Relaxed structures from a DFT study of the reaction O-H* + InMe3 → O-InMe2* + CH4 (first ligand exchange) on α-cristobalite SiO2(101) with 2.4 OSiMe3 and 2.4 OH per nm²

They can include metastable forms, forms that only their symmetry keeps from distorting, and reference structures, such as a clean host or a free molecule. Many lattices were held, and may come from another functional. Learned potentials proposed many of the starting structures, and made any amorphous part.

A slab (15 C, 57 H, 1 In, 64 O and 36 Si atoms), relaxed in r2SCAN+rVV10 with the first 40 atoms held:
173
Lattice="12.8567 0 0 -2.0524 12.6918 0 0 0 27.5" pbc="T T F"
H 7.08 2.814 6
H 3.353 5.987 6
H -0.375 9.16 6
H 8.755 12.333 6
H 1.73 0.184 6.474
H 10.859 3.357 6.474
H 7.132 6.53 6.474
H 3.405 9.703 6.474
O 5.86 1.102 7.332
O 2.133 4.275 7.332
O 11.262 7.448 7.332
O 7.535 10.621 7.332
Si 6.589 2.542 7.355
Si 2.862 5.715 7.355
Si -0.866 8.888 7.355
Si 8.264 12.061 7.355
Si 2.254 0.294 7.843
O 9.266 0.518 7.774
Si 11.383 3.467 7.843
O 5.539 3.691 7.774
Si 7.656 6.64 7.843
O 1.812 6.864 7.774
Si 3.929 9.813 7.843
O 10.942 10.037 7.774
O 0 2.816 7.898
O 9.129 5.989 7.898
O 5.402 9.162 7.898
O 1.675 12.335 7.898
Si 5.232 0.017 8.345
O 2.383 1.84 8.29
Si 1.505 3.19 8.345
O 11.512 5.013 8.29
Si 10.634 6.363 8.345
O 7.785 8.186 8.29
Si 6.907 9.536 8.345
O 4.058 11.358 8.29
O 7.806 2.577 8.414
O 4.078 5.75 8.414
O 0.351 8.923 8.414
O 9.48 12.096 8.414
Si 9.104 1.722 8.837
Si 5.378 4.894 8.84
Si 1.647 8.068 8.835
O 10.413 2.669 8.867
O 6.683 5.846 8.866
O 2.956 9.015 8.868
Si 10.779 11.235 8.855
O -0.774 12.193 8.868
O 10.686 7 9.828
O 6.947 10.159 9.843
O 5.253 0.612 9.855
O 1.515 3.791 9.863
O 8.889 1.12 10.312
O 5.187 4.284 10.318
O 1.411 7.451 10.302
O 10.599 10.641 10.347
O 9.77 4.959 11.185
O 5.942 8.156 11.177
O 0.618 1.802 11.303
Si 10.34 6.469 11.311
Si 6.565 9.639 11.327
O 2.194 11.338 11.267
Si 4.895 0.124 11.358
Si 1.215 3.309 11.379
O 3.683 6.885 11.523
O 11.144 0.601 11.602
O 7.456 3.8 11.617
Si 9.621 1.124 11.747
Si 2.188 7.454 11.713
Si 5.932 4.303 11.75
O -0.073 10.091 11.771
Si -1.601 10.602 11.827
O 3.806 1.111 12.031
O 9.195 7.395 11.967
O 5.463 10.605 12.009
O 0.102 4.237 12.121
Si 8.934 4.037 12.228
O 11.664 6.526 12.226
Si 5.127 7.186 12.187
O 6.218 0.16 12.279
Si 12.598 0.834 12.253
O 2.546 3.375 12.286
O 2.247 8.947 12.329
O 7.856 9.634 12.285
Si 1.435 10.348 12.305
O 9.675 2.61 12.384
O 5.932 5.799 12.373
O -1.596 12.101 12.472
O 8.813 0.129 12.709
O 5.144 3.295 12.721
O 1.401 6.473 12.713
O 10.417 9.59 12.757
Si 3.759 2.482 12.888
Si 0.01 5.674 12.884
Si 9.049 8.73 12.885
Si 5.392 11.978 12.871
O 12.489 1.531 13.745
O 8.93 4.692 13.708
O 4.99 7.838 13.663
H 4.647 8.736 13.735
H 12.221 2.46 13.768
H 8.602 5.592 13.813
O 1.504 10.907 13.817
H 8.597 11.779 13.922
H -0.107 8.555 14.226
H 0.853 11.516 14.187
O 8.75 8.229 14.376
O 5.189 11.631 14.425
H 6.374 1.969 14.515
O 3.551 2.169 14.451
O -0.231 5.478 14.463
H 3.966 5.283 14.657
H 8.109 1.787 14.81
H 9.568 10.625 14.848
H 11.14 8.223 14.869
C 8.911 11.489 14.926
C -0.656 8.233 15.117
H 1.943 0.316 15.209
H 5.432 4.432 15.155
C 7.115 1.654 15.254
H 2.35 7.168 15.261
H 1.112 3.845 15.402
C 4.414 4.69 15.461
H 8.016 11.207 15.479
H 7.204 5.79 15.615
H 6.345 9.721 15.582
Si -0.023 6.591 15.706
H -0.637 11.352 15.653
Si 3.469 3.126 15.821
H 2.38 12.484 15.798
Si 4.87 12.563 15.779
In 12.146 0.362 15.853
Si 8.174 8.043 15.928
H 5.716 8.095 15.864
H -0.494 8.997 15.885
C -0.67 12.409 15.936
H 7.062 2.343 16.102
H 8.896 5.629 16.103
C 1.77 6.844 16.13
H 11.333 2.951 16.179
C 1.67 3.349 16.198
C 7.988 6.218 16.248
C 6.494 8.803 16.155
H 3.111 10.936 16.213
H 4.481 5.334 16.342
H 1.234 2.359 16.354
C 3.192 12.018 16.358
H 2.252 5.963 16.551
C 11.321 2.1 16.868
H 1.828 7.644 16.877
H -0.179 12.519 16.906
H 7.112 12.535 16.871
H 10.836 5.828 16.966
H 9.503 9.851 17.012
H 1.519 3.914 17.122
H 10.353 8.304 17.121
C 6.092 12.261 17.149
H 10.289 1.938 17.185
H 5.257 2.059 17.231
C -0.952 5.929 17.17
C 9.37 8.776 17.155
H 6.358 9.038 17.216
C 4.199 2.302 17.319
H 7.665 6.077 17.286
H 3.042 12.231 17.419
H -0.581 4.942 17.457
H 6.093 11.229 17.505
H 3.655 1.394 17.584
H 11.92 2.37 17.74
H 7.851 0.208 17.991
H -0.837 6.596 18.03
H 4.088 3.008 18.151
H 8.966 8.622 18.161

A slab (15 C, 57 H, 1 In, 64 O and 36 Si atoms), relaxed in r2SCAN+rVV10 with the first 40 atoms held:
173
Lattice="12.8567 0 0 -2.0524 12.6918 0 0 0 27.5" pbc="T T F"
H 7.08 2.814 6
H 3.353 5.987 6
H -0.375 9.16 6
H 8.755 12.333 6
H 1.73 0.184 6.474
H 10.859 3.357 6.474
H 7.132 6.53 6.474
H 3.405 9.703 6.474
O 5.86 1.102 7.332
O 2.133 4.275 7.332
O 11.262 7.448 7.332
O 7.535 10.621 7.332
Si 6.589 2.542 7.355
Si 2.862 5.715 7.355
Si -0.866 8.888 7.355
Si 8.264 12.061 7.355
Si 2.254 0.294 7.843
O 9.266 0.518 7.774
Si 11.383 3.467 7.843
O 5.539 3.691 7.774
Si 7.656 6.64 7.843
O 1.812 6.864 7.774
Si 3.929 9.813 7.843
O 10.942 10.037 7.774
O 0 2.816 7.898
O 9.129 5.989 7.898
O 5.402 9.162 7.898
O 1.675 12.335 7.898
Si 5.232 0.017 8.345
O 2.383 1.84 8.29
Si 1.505 3.19 8.345
O 11.512 5.013 8.29
Si 10.634 6.363 8.345
O 7.785 8.186 8.29
Si 6.907 9.536 8.345
O 4.058 11.358 8.29
O 7.806 2.577 8.414
O 4.078 5.75 8.414
O 0.351 8.923 8.414
O 9.48 12.096 8.414
Si 9.108 1.722 8.841
Si 5.376 4.894 8.839
Si 1.648 8.067 8.839
Si 10.776 11.235 8.849
O 10.41 2.676 8.865
O 6.682 5.846 8.866
O 2.956 9.016 8.867
O -0.772 12.186 8.869
O 5.26 0.635 9.848
O 10.68 6.992 9.835
O 6.936 10.157 9.844
O 1.523 3.792 9.856
O 8.931 1.112 10.318
O 5.172 4.291 10.318
O 1.436 7.466 10.318
O 10.56 10.613 10.325
O 9.789 4.965 11.234
O 5.998 8.13 11.204
O 2.177 11.341 11.194
Si 4.892 0.118 11.335
O 0.615 1.823 11.316
Si 10.359 6.474 11.33
Si 6.583 9.631 11.329
Si 1.212 3.322 11.38
O 7.458 3.811 11.574
O 3.702 6.938 11.569
O 11.179 0.606 11.671
Si 5.931 4.287 11.742
Si 2.198 7.487 11.739
O -0.079 10.031 11.651
Si 9.657 1.118 11.762
Si -1.589 10.596 11.775
O 9.22 7.414 11.992
O 5.466 10.568 12.032
O 3.798 1.074 12.05
O 0.139 4.308 12.083
Si 8.921 4.028 12.236
O 11.684 6.568 12.238
Si 5.16 7.183 12.218
Si 1.399 10.361 12.225
O 6.205 0.121 12.271
Si 12.643 0.873 12.342
O 2.571 3.388 12.259
O 7.889 9.666 12.269
O 9.638 2.599 12.406
O 5.92 5.771 12.4
O 2.234 8.985 12.359
O -1.53 12.085 12.413
O 8.811 0.109 12.689
O 5.163 3.248 12.704
O 1.417 6.523 12.756
O 10.433 9.643 12.783
Si 3.753 2.473 12.869
Si 0.029 5.702 12.892
Si 9.077 8.761 12.881
Si 5.395 11.963 12.86
O 8.844 4.683 13.718
O 5.073 7.843 13.698
O 1.338 11.012 13.712
O -0.222 1.419 13.831
H 8.458 5.562 13.79
H 4.777 8.758 13.762
H 1.063 11.933 13.776
H 8.474 11.29 14.027
H -0.073 8.619 14.342
O 3.523 2.155 14.435
O 8.762 8.34 14.393
O 5.189 11.638 14.423
H 6.502 2.023 14.522
H 3.704 5.297 14.495
O -0.223 5.514 14.471
H 8.215 1.769 14.852
H 11.139 8.258 14.871
H 5.225 4.547 14.991
C 8.581 11.763 15.002
H 7.902 12.614 15.031
C -0.674 8.257 15.182
In 10.555 12.524 15.192
C 7.21 1.662 15.275
H 0.932 3.646 15.319
C 4.203 4.767 15.312
H 2.333 7.146 15.424
H 4.418 0.044 15.555
H 7.094 5.909 15.58
H 6.393 9.838 15.586
H 11.09 2.438 15.655
Si -0.067 6.591 15.734
Si 3.356 3.17 15.757
H 8.321 11.055 15.783
Si 4.826 12.58 15.755
H 2.316 0.316 15.858
Si 8.172 8.104 15.925
H 5.719 8.245 15.943
H 8.788 5.659 16.034
H -0.562 8.983 15.994
H 2.893 11.113 15.999
H 7.158 2.34 16.133
C 1.545 3.276 16.142
H -0.087 11.287 16.121
H 4.261 5.454 16.16
C 7.91 6.284 16.208
C 6.53 8.935 16.183
C 3.067 12.179 16.177
C 1.699 6.844 16.262
C -0.465 12.302 16.252
H 1.19 2.272 16.39
H 9.946 1.573 16.727
C 10.808 2.237 16.691
H 2.147 5.968 16.731
H 10.76 5.748 16.894
H 9.756 9.771 16.907
H 1.37 3.902 17.021
H 1.715 7.658 16.996
H 6.917 12.099 17.103
H 11.644 1.783 17.232
H 5.23 2.251 17.152
H 10.559 3.177 17.182
C 11.813 5.881 17.15
H 7.598 6.139 17.249
H 10.302 8.125 17.215
C 9.418 8.76 17.152
H 6.437 9.212 17.237
H 2.838 12.392 17.223
C 4.168 2.464 17.276
C 5.839 12.14 17.259
H -0.612 12.493 17.318
H -0.645 4.9 17.426
H 3.67 1.556 17.622
H 5.517 11.188 17.684
H 7.692 0.222 18.011
H -0.986 6.525 18.033
H 4.07 3.213 18.071
H 8.96 8.794 18.146

A slab (15 C, 57 H, 1 In, 64 O and 36 Si atoms), relaxed in r2SCAN+rVV10 with the first 40 atoms held:
173
Lattice="12.8567 0 0 -2.0524 12.6918 0 0 0 27.5" pbc="T T F"
H 7.08 2.814 6
H 3.353 5.987 6
H -0.375 9.16 6
H 8.755 12.333 6
H 1.73 0.184 6.474
H 10.859 3.357 6.474
H 7.132 6.53 6.474
H 3.405 9.703 6.474
O 5.86 1.102 7.332
O 2.133 4.275 7.332
O 11.262 7.448 7.332
O 7.535 10.621 7.332
Si 6.589 2.542 7.355
Si 2.862 5.715 7.355
Si -0.866 8.888 7.355
Si 8.264 12.061 7.355
Si 2.254 0.295 7.843
O 9.267 0.518 7.773
Si 11.383 3.467 7.843
O 5.539 3.691 7.773
Si 7.656 6.64 7.843
O 1.812 6.864 7.773
Si 3.929 9.813 7.843
O 10.941 10.037 7.773
O 0 2.816 7.898
O 9.129 5.989 7.898
O 5.402 9.162 7.898
O 1.675 12.335 7.898
Si 5.232 0.017 8.345
O 2.383 1.84 8.29
Si 1.505 3.19 8.345
O 11.512 5.013 8.29
Si 10.634 6.363 8.345
O 7.785 8.186 8.29
Si 6.907 9.536 8.345
O 4.058 11.358 8.29
O 7.806 2.577 8.414
O 4.078 5.75 8.414
O 0.351 8.923 8.414
O 9.481 12.096 8.414
Si 9.104 1.722 8.836
Si 5.378 4.894 8.84
Si 1.648 8.069 8.835
O 10.413 2.669 8.865
O 6.683 5.845 8.865
O 2.957 9.015 8.867
Si 10.778 11.235 8.852
O -0.774 12.191 8.867
O 10.688 6.993 9.831
O 6.952 10.156 9.844
O 5.254 0.612 9.855
O 1.516 3.796 9.861
O 8.896 1.118 10.312
O 5.183 4.281 10.316
O 1.414 7.461 10.305
O 10.586 10.639 10.341
O 9.792 4.944 11.197
O 5.988 8.134 11.182
O 0.64 1.786 11.276
Si 10.361 6.454 11.316
Si 6.595 9.624 11.329
O 2.225 11.316 11.26
Si 4.916 0.107 11.357
Si 1.23 3.295 11.374
O 3.701 6.92 11.503
O 11.159 0.614 11.598
O 7.462 3.809 11.594
Si 9.63 1.118 11.745
Si 5.933 4.293 11.746
Si 2.197 7.454 11.712
O -0.061 10.095 11.709
Si -1.59 10.596 11.809
O 9.221 7.377 11.987
O 5.484 10.573 12.021
O 3.823 1.074 12.054
O 0.12 4.206 12.142
Si 12.62 0.83 12.237
Si 8.932 4.031 12.228
O 11.698 6.507 12.213
Si 5.143 7.184 12.186
O 6.248 0.139 12.265
O 2.571 3.352 12.266
O 7.896 9.627 12.273
Si 1.431 10.344 12.288
O 9.659 2.598 12.397
O 5.916 5.782 12.384
O 2.223 8.936 12.362
O -1.581 12.093 12.458
O 8.838 0.102 12.698
O 5.162 3.266 12.711
O 1.436 6.435 12.692
O 10.452 9.575 12.749
Si 3.773 2.46 12.888
Si 0.036 5.655 12.886
Si 9.081 8.722 12.89
Si 5.415 11.955 12.868
O 12.541 1.535 13.724
H 12.267 2.463 13.748
O 8.905 4.686 13.708
O 5.001 7.838 13.661
H 4.7 8.751 13.734
H 8.592 5.592 13.806
O 1.439 10.923 13.799
H 8.562 11.782 13.936
H 0.879 11.667 14.043
H -0.157 8.557 14.174
O 8.779 8.237 14.384
O 5.209 11.615 14.422
O 3.554 2.161 14.454
O -0.199 5.491 14.469
H 6.29 1.951 14.574
H 8.041 1.771 14.726
H 4.075 5.26 14.689
H 9.646 10.676 14.801
H 11.134 8.199 14.901
C 8.943 11.499 14.919
H 2.389 7.203 15.111
C -0.652 8.243 15.098
C 7.087 1.634 15.25
H 5.519 4.371 15.186
H 1.181 3.901 15.423
H 1.963 0.389 15.537
C 4.504 4.647 15.487
H 8.094 11.159 15.511
H 6.368 9.68 15.597
H 7.329 5.756 15.722
Si 0.044 6.627 15.687
In 12.095 0.437 15.84
Si 3.513 3.108 15.835
H 5.777 8.034 15.847
H -0.474 9.031 15.837
H 2.412 12.394 15.834
Si 4.899 12.541 15.782
Si 8.235 8.053 15.948
C 1.851 6.921 16.022
H -0.643 11.46 16.027
H 7.104 2.319 16.103
H 9.051 5.675 16.109
H 10.087 2.299 16.172
H 11.656 3.123 16.181
C 1.731 3.417 16.231
C 6.53 8.76 16.162
H 3.187 10.867 16.242
C -0.745 12.532 16.222
C 8.129 6.227 16.302
H 4.58 5.279 16.378
C 3.243 11.952 16.387
C 11.113 2.246 16.545
H 1.243 2.466 16.457
H 2.366 6.071 16.468
H 1.93 7.763 16.719
H 9.193 0.001 16.843
H 9.606 9.892 16.949
H 10.973 5.842 17.046
H 1.641 4.043 17.124
C 6.167 12.282 17.12
H 1.652 0.038 17.24
H 5.273 1.977 17.232
C -0.813 5.984 17.206
H 10.385 8.321 17.18
C 9.422 8.835 17.155
H 6.365 8.978 17.223
C 4.219 2.237 17.317
H 7.876 6.089 17.36
H 6.298 11.238 17.41
H 3.094 12.16 17.449
H -0.4 5.022 17.519
H 3.657 1.332 17.555
H 11.086 2.306 17.636
H 7.873 0.138 18.005
H -0.687 6.688 18.035
H 4.115 2.923 18.166
H 8.986 8.76 18.157

A slab (15 C, 57 H, 1 In, 64 O and 36 Si atoms), relaxed in r2SCAN+rVV10 with the first 40 atoms held:
173
Lattice="12.8567 0 0 -2.0524 12.6918 0 0 0 27.5" pbc="T T F"
H 7.08 2.814 6
H 3.353 5.987 6
H -0.375 9.16 6
H 8.755 12.333 6
H 1.73 0.184 6.474
H 10.859 3.357 6.474
H 7.132 6.53 6.474
H 3.405 9.703 6.474
O 5.86 1.102 7.332
O 2.133 4.275 7.332
O 11.262 7.448 7.332
O 7.535 10.621 7.332
Si 6.589 2.542 7.355
Si 2.862 5.715 7.355
Si -0.866 8.888 7.355
Si 8.264 12.061 7.355
Si 2.254 0.295 7.843
O 9.267 0.518 7.773
Si 11.383 3.467 7.843
O 5.539 3.691 7.773
Si 7.656 6.64 7.843
O 1.812 6.864 7.773
Si 3.929 9.813 7.843
O 10.941 10.037 7.773
O 0 2.816 7.898
O 9.129 5.989 7.898
O 5.402 9.162 7.898
O 1.675 12.335 7.898
Si 5.232 0.017 8.345
O 2.383 1.84 8.29
Si 1.505 3.19 8.345
O 11.512 5.013 8.29
Si 10.634 6.363 8.345
O 7.785 8.186 8.29
Si 6.907 9.536 8.345
O 4.058 11.358 8.29
O 7.806 2.577 8.414
O 4.078 5.75 8.414
O 0.351 8.923 8.414
O 9.481 12.096 8.414
Si 9.104 1.722 8.838
Si 5.378 4.893 8.842
Si 1.647 8.069 8.834
O 10.413 2.669 8.866
O 6.683 5.845 8.866
O 2.956 9.016 8.868
Si 10.779 11.235 8.851
O -0.774 12.191 8.868
O 10.685 6.996 9.829
O 6.958 10.158 9.843
O 5.262 0.607 9.855
O 1.508 3.794 9.862
O 8.891 1.124 10.316
O 5.181 4.287 10.321
O 1.407 7.461 10.302
O 10.588 10.632 10.338
O 9.746 4.962 11.188
O 5.935 8.165 11.173
O 0.601 1.805 11.288
Si 10.322 6.469 11.31
Si 6.565 9.645 11.325
O 2.202 11.344 11.283
Si 4.892 0.138 11.361
Si 1.197 3.312 11.378
O 3.674 6.908 11.534
O 11.135 0.61 11.622
O 7.434 3.799 11.635
Si 2.173 7.463 11.718
Si 9.613 1.132 11.756
Si 5.912 4.311 11.761
O -0.084 10.073 11.753
Si -1.609 10.599 11.815
O 3.803 1.143 11.996
O 9.176 7.403 11.954
O 5.458 10.618 11.988
O 0.079 4.238 12.12
Si 8.914 4.043 12.237
O 11.641 6.527 12.234
Si 5.122 7.201 12.19
O 6.208 0.17 12.295
Si 12.601 0.833 12.251
O 2.518 3.381 12.296
O 7.843 9.634 12.302
Si 1.413 10.363 12.297
O 9.658 2.617 12.396
O 5.92 5.811 12.375
O 2.209 8.95 12.357
O -1.601 12.095 12.452
O 8.8 0.14 12.718
O 5.112 3.323 12.741
O 1.386 6.469 12.701
O 10.415 9.586 12.75
Si 3.735 2.487 12.889
Si -0.007 5.675 12.882
Si 9.046 8.73 12.885
Si 5.383 11.979 12.868
O 12.53 1.526 13.746
O 8.913 4.702 13.716
O 4.993 7.858 13.665
H 4.695 8.772 13.737
O 1.433 11.089 13.743
H 12.227 2.445 13.778
H 8.586 5.603 13.82
H 8.573 11.763 13.895
H -0.059 8.562 14.167
O 3.524 2.151 14.446
O 8.778 8.218 14.379
H 0.833 10.816 14.443
O 5.186 11.594 14.414
O -0.234 5.51 14.468
H 7.898 1.768 14.724
H 6.137 1.884 14.651
H 4.125 5.227 14.793
H 9.632 10.679 14.814
H 11.211 8.312 14.885
C 8.914 11.494 14.895
H 2.41 7.158 15.13
C -0.577 8.289 15.093
C 6.974 1.589 15.287
H 5.525 4.288 15.318
H 1.175 3.921 15.402
H 8.045 11.147 15.453
H 1.865 0.161 15.65
C 4.506 4.58 15.589
H 6.362 9.667 15.586
H 7.313 5.755 15.738
Si 0.044 6.635 15.683
H -0.362 9.058 15.845
H 2.41 12.175 15.846
Si 4.873 12.487 15.795
In 12 0.454 15.855
Si 3.471 3.052 15.85
H 5.775 8.025 15.863
Si 8.233 8.045 15.943
H 10 2.351 15.993
C 1.857 6.872 16.03
H 7.004 2.261 16.15
H 9.035 5.658 16.119
H 11.573 3.151 16.158
C 1.684 3.385 16.205
C 6.529 8.755 16.163
C 8.12 6.223 16.312
H 3.291 10.722 16.339
H 1.175 2.428 16.351
C 3.26 11.815 16.431
C -0.891 12.517 16.419
C 10.985 2.28 16.462
H 4.562 5.182 16.502
H 2.342 5.995 16.456
H -0.874 11.422 16.458
H 9.18 0.037 16.797
H 1.96 7.691 16.751
H 10.947 5.903 17.032
H 9.546 9.911 16.963
H 1.563 3.957 17.13
H 10.41 8.376 17.118
C 9.423 8.841 17.139
C 6.181 12.275 17.101
C -0.837 6.027 17.199
H 6.373 8.987 17.222
H 5.183 1.883 17.27
C 4.119 2.111 17.315
H 1.498 0.207 17.385
H 7.868 6.095 17.371
H 6.366 11.239 17.388
H 3.571 1.178 17.464
H 10.853 2.334 17.546
H -0.443 5.059 17.518
H 3.09 12.061 17.481
H 7.888 0.119 17.993
H -0.705 6.733 18.025
H 3.952 2.737 18.2
H 9.024 8.713 18.152

A slab (15 C, 57 H, 1 In, 64 O and 36 Si atoms), relaxed in r2SCAN+rVV10 with the first 40 atoms held:
173
Lattice="12.8567 0 0 -2.0524 12.6918 0 0 0 27.5" pbc="T T F"
H 7.08 2.814 6
H 3.353 5.987 6
H -0.375 9.16 6
H 8.755 12.333 6
H 1.73 0.184 6.474
H 10.859 3.357 6.474
H 7.132 6.53 6.474
H 3.405 9.703 6.474
O 5.86 1.102 7.332
O 2.133 4.275 7.332
O 11.262 7.448 7.332
O 7.535 10.621 7.332
Si 6.589 2.542 7.355
Si 2.862 5.715 7.355
Si -0.866 8.888 7.355
Si 8.264 12.061 7.355
Si 2.254 0.295 7.843
O 9.267 0.518 7.773
Si 11.383 3.467 7.843
O 5.539 3.691 7.773
Si 7.656 6.64 7.843
O 1.812 6.864 7.773
Si 3.929 9.813 7.843
O 10.941 10.037 7.773
O 0 2.816 7.898
O 9.129 5.989 7.898
O 5.402 9.162 7.898
O 1.675 12.335 7.898
Si 5.232 0.017 8.345
O 2.383 1.84 8.29
Si 1.505 3.19 8.345
O 11.512 5.013 8.29
Si 10.634 6.363 8.345
O 7.785 8.186 8.29
Si 6.907 9.536 8.345
O 4.058 11.358 8.29
O 7.806 2.577 8.414
O 4.078 5.75 8.414
O 0.351 8.923 8.414
O 9.481 12.096 8.414
Si 9.104 1.722 8.836
Si 5.378 4.894 8.84
Si 1.647 8.068 8.835
O 10.413 2.669 8.867
O 6.683 5.846 8.865
O 2.956 9.015 8.867
Si 10.779 11.235 8.854
O -0.774 12.193 8.868
O 10.687 7 9.828
O 6.947 10.159 9.843
O 5.249 0.614 9.854
O 1.514 3.792 9.862
O 8.889 1.118 10.311
O 5.19 4.282 10.317
O 1.416 7.449 10.301
O 10.597 10.639 10.346
O 9.769 4.96 11.186
O 5.943 8.156 11.176
O 0.617 1.803 11.296
Si 10.34 6.469 11.311
Si 6.568 9.639 11.327
O 2.195 11.34 11.269
Si 4.897 0.125 11.359
Si 1.214 3.31 11.378
O 3.687 6.884 11.531
O 11.146 0.594 11.594
O 7.459 3.793 11.618
Si 9.625 1.121 11.743
Si 5.936 4.302 11.749
Si 2.191 7.454 11.713
O -0.071 10.088 11.761
Si -1.599 10.601 11.824
O 3.81 1.11 12.04
O 9.197 7.399 11.967
O 5.465 10.603 12.011
O 0.103 4.237 12.123
Si 12.6 0.832 12.245
Si 8.938 4.033 12.227
O 11.665 6.526 12.224
Si 5.134 7.185 12.189
O 6.225 0.161 12.273
O 2.547 3.374 12.283
O 2.249 8.948 12.327
O 7.859 9.635 12.285
Si 1.434 10.347 12.302
O 9.684 2.607 12.378
O 5.941 5.798 12.37
O -1.588 12.102 12.465
O 8.82 0.128 12.709
O 5.145 3.297 12.721
O 1.402 6.473 12.711
O 10.419 9.595 12.759
Si 3.759 2.485 12.891
Si 0.01 5.675 12.885
Si 9.053 8.732 12.886
Si 5.396 11.979 12.869
O 12.486 1.532 13.734
O 8.936 4.683 13.709
O 5.005 7.835 13.667
H 4.674 8.737 13.742
H 12.201 2.456 13.753
H 8.599 5.578 13.822
O 1.492 10.899 13.818
H 8.612 11.752 13.935
H -0.112 8.575 14.233
H 0.854 11.528 14.174
O 8.755 8.232 14.378
O 5.189 11.637 14.423
H 6.409 1.99 14.487
O 3.55 2.181 14.457
O -0.23 5.486 14.464
H 3.967 5.289 14.629
H 8.137 1.787 14.806
H 11.136 8.228 14.871
H 9.583 10.617 14.886
C 8.923 11.482 14.945
H 5.436 4.452 15.142
C -0.661 8.244 15.121
H 1.943 0.343 15.222
C 7.136 1.667 15.237
H 2.355 7.151 15.218
H 1.118 3.868 15.418
C 4.416 4.71 15.442
H 8.027 11.208 15.5
H 7.205 5.796 15.578
H 6.36 9.731 15.579
Si -0.016 6.603 15.702
H -0.616 11.388 15.719
In 12.145 0.382 15.843
Si 3.477 3.148 15.822
H 2.373 12.557 15.757
Si 4.863 12.582 15.767
Si 8.175 8.041 15.927
H 5.715 8.115 15.885
H -0.505 9.004 15.893
C -0.668 12.453 15.964
H 7.079 2.36 16.082
H 11.353 2.984 16.116
H 8.882 5.622 16.111
C 1.781 6.871 16.106
C 1.682 3.377 16.213
C 7.974 6.215 16.235
C 6.503 8.818 16.16
H 3.061 10.988 16.163
H 4.48 5.366 16.314
C 3.167 12.066 16.322
H 1.24 2.392 16.386
H 2.265 6.011 16.566
C 11.264 2.128 16.793
H 1.845 7.708 16.81
H 7.09 12.516 16.895
H -0.187 12.604 16.933
H 10.203 1.978 17.005
H 10.854 5.847 16.986
H 9.5 9.834 17.044
H 1.546 3.954 17.132
H 10.358 8.29 17.119
H 5.273 2.078 17.223
C -0.93 5.937 17.175
C 9.373 8.755 17.163
H 6.382 9.067 17.219
C 6.06 12.266 17.156
C 4.221 2.341 17.322
H 7.62 6.07 17.262
H -0.564 4.944 17.445
H 3.008 12.271 17.383
H 6.031 11.236 17.518
H 3.667 1.447 17.617
H 11.775 2.388 17.723
H 7.818 0.223 17.989
H -0.795 6.594 18.04
H 4.137 3.066 18.141
H 8.97 8.577 18.166
